{"compound": "amorphous InGaZnO4 (cooled at 3 K/ps)", "system": "O atom (bonded to 3 In and 1 Ga; 3.73 Å from the defect) at interstitial H (charge -1; as a hydroxyl; nearest metals Ga at 2.4 Å, In at 2.4 Å, Zn at 2.4 Å, In at 2.7 Å and Ga at 3.4 Å)", "method": "HSE06 on r2SCAN geometries", "remark": "such values missed their lab check; a learned potential made the glass; metals trap two of the electrons, and in HSE06 such forms are almost never as stable as charge +1; includes a lasting rearrangement of the glass", "electric quadrupole coupling constant C_Q of the O-17 nucleus [MHz]": 2.89}